We ran r2SCAN+rVV10 on a freestanding (111)-oriented Hf0.5Zr0.5O2 thin film 6 cation layers thick, cut from the ferroelectric orthorhombic Pca2_1 phase (polar axis c, Hf and Zr in alternate planes, with 1 × (OH⁻ added on the positive face and H⁺ added on the negative face), doped with 1 La for Hf and 1 interstitial H per 45 Å² cell, dopants in the outermost cation layer at the polarization's negative face) (remark: not checked against measurements) and found that its solution energy (taking up hexagonal La2O3 and H2O and giving off monoclinic HfO2) is -1.921 eV per La.